With rVV10, we obtain for hexagonal W3Se2Te4 (space group #187) (under uniaxial strain of -2.4% in the [0001] direction) an E(ε) − E(0) of 2.604 meV/atom and a uniaxial stress σ (positive in tension) of -1.447 GPa.
With r²SCAN+D3(BJ)-ATM, we obtain for brookite TiO2 (under uniaxial strain of -0.8% in the [001] direction) an E(ε) − E(0) of 0.477 meV/atom and a uniaxial stress σ (positive in tension) of -1.792 GPa.
With PET-OMAD-S+D3(BJ) (machine-learned potential), we obtain for orthorhombic K4Cu4SeS3 (space group #44) (biaxially strained by +1.2% in the (010) plane) an E(ε) − E(0) of 2.947 meV/atom and a mean in-plane stress σ_∥ (positive = tensile) of 1.886 GPa.
Calculations on cubic ZnO (space group #216) (under uniaxial strain of +4.5% in the [001] direction) with TM yield an E(ε) − E(0) of 4.078 meV/atom and a uniaxial stress σ (positive in tension) of 2.891 GPa.
Calculations on monoclinic RbTlPdF3Br (space group #6) (biaxially strained by +2% in the (001) plane) with r2SCAN yield an E(ε) − E(0) of 2.462 meV/atom and a mean in-plane stress σ_∥ (positive = tensile) of 0.859 GPa.
Calculations on trigonal InAl3N2As2 (space group #156) (+1% biaxial strain in (11-20), no Poisson relaxation) with PET-OMAD-S (machine-learned potential) yield an E(ε) − E(0) of 2.401 meV/atom and a mean in-plane stress σ_∥ (positive = tensile) of 2.132 GPa.
With PBEsol, we obtain for stannite Cu2ZnSiTe4 (space group #121) (under uniaxial strain of +1.5% in the [110] direction) an E(ε) − E(0) of 1.262 meV/atom and a uniaxial stress σ (positive in tension) of 1.034 GPa.
With r2SCAN, we obtain for rhombohedral Mg2Cd3S5 (space group #166) (biaxially strained by -1% in the (10-10) plane) an E(ε) − E(0) of 1.898 meV/atom and a mean in-plane stress σ_∥ (positive = tensile) of -1.603 GPa.
Calculations on trigonal ZrSn2S3Se3 (space group #156) (biaxially strained by +0.5% in the (0001) plane) with r²SCAN+D3(BJ) yield an E(ε) − E(0) of 0.570 meV/atom and a mean in-plane stress σ_∥ (positive = tensile) of 0.736 GPa.
With LDA, we obtain for stannite-type Ag2ZnSnS4 (biaxially strained by -0.5% in the (110) plane) an E(ε) − E(0) of 0.423 meV/atom and a mean in-plane stress σ_∥ (positive = tensile) of -0.546 GPa.
Calculations on rhombohedral SrCO3 (space group #160) (uniaxial strain ∥ [0001]: +1.5%, transverse dimensions constant) with r2SCAN yield an E(ε) − E(0) of 0.168 meV/atom and a uniaxial stress σ (positive in tension) of 0.781 GPa.
With PBEsol, we obtain for monoclinic KTl2InBr4 (space group #10) (biaxially strained by -2.4% in the (100) plane) an E(ε) − E(0) of 2.071 meV/atom and a mean in-plane stress σ_∥ (positive = tensile) of -0.397 GPa.
With OFR2, we obtain for tetragonal B3As2Sb (space group #119) (+2% biaxial strain in (001), no Poisson relaxation) an E(ε) − E(0) of 10.58 meV/atom and a mean in-plane stress σ_∥ (positive = tensile) of 5.470 GPa.
Calculations on trigonal AlB2N3 (space group #156) (uniaxial strain ∥ [11-20]: +1%, transverse dimensions constant) with PET-OMAD-S (machine-learned potential) yield an E(ε) − E(0) of 1.273 meV/atom and a uniaxial stress σ (positive in tension) of 5.395 GPa.
Calculations on FrCdCl3 (space group Pm-3m) (+1.5% shear strain between [110] and [001]) with SG4 yield an E(ε) − E(0) of 0.282 meV/atom and a τ of 0.210 GPa.
Calculations on hexagonal Cu3Sn (space group #194) (biaxially strained by +2% in the (0001) plane) with r2SCAN (remark: doubtful) yield an E(ε) − E(0) of 5.699 meV/atom.
With GAM, we obtain for IrN2 (space group P21/c) (-1.5% uniaxial strain along [100]) an E(ε) − E(0) of 4.233 meV/atom and a uniaxial stress σ (positive in tension) of -9.347 GPa.
Calculations on K2HgSnSe4 (space group I-42m) (-3% biaxial strain in the (001) plane) with r²SCAN+rVV10 yield an E(ε) − E(0) of 9.772 meV/atom and a mean in-plane stress σ_∥ (positive = tensile) of -1.917 GPa.
With LDA, we obtain for monoclinic Ga4TeSeS2 (space group #8) (biaxially strained by +2% in the (100) plane) an E(ε) − E(0) of 6.279 meV/atom and a mean in-plane stress σ_∥ (positive = tensile) of 2.110 GPa.
With PET-MAD-S 1.6 (machine-learned potential), we obtain for rhombohedral CdZn4SeTe4 (space group #160) (biaxially strained by -1.2% in the (10-10) plane) an E(ε) − E(0) of 2.277 meV/atom and a mean in-plane stress σ_∥ (positive = tensile) of -1.068 GPa.
Calculations on triclinic In5SnSb3Te (space group #1) (under uniaxial strain of -3.6% in the [010] direction) with GAM yield an E(ε) − E(0) of 6.871 meV/atom and a uniaxial stress σ (positive in tension) of -1.525 GPa.
Calculations on trigonal HfZr2C3 (space group #156) (+1.6% biaxial strain in (0001), no Poisson relaxation) with r2SCAN yield an E(ε) − E(0) of 8.946 meV/atom and a mean in-plane stress σ_∥ (positive = tensile) of 5.336 GPa.
With PET-OMAD-S (machine-learned potential), we obtain for SnGeSi6 (space group P-42m) (+2.4% biaxial strain in the (001) plane, other dimensions held) an E(ε) − E(0) of 13.00 meV/atom and a mean in-plane stress σ_∥ (positive = tensile) of 3.772 GPa.
With r2SCAN, we obtain for orthorhombic MgCd3SeTe3 (space group #25) (uniaxial strain ∥ [010]: +2%, transverse dimensions constant) an E(ε) − E(0) of 2.747 meV/atom and a uniaxial stress σ (positive in tension) of 1.311 GPa.